* Sb6S2Se2Te5 [C2/m], atomically thin sheet, 2 monolayers: rVV10 cleavage energy 0.4 J/m²